Simulation summary

According to HSE06 hybrid DFT, K3RbCd2Cl4Br4 (Amm2) has an average distance between K and its 9 nearest neighbours of 3.569 angstrom.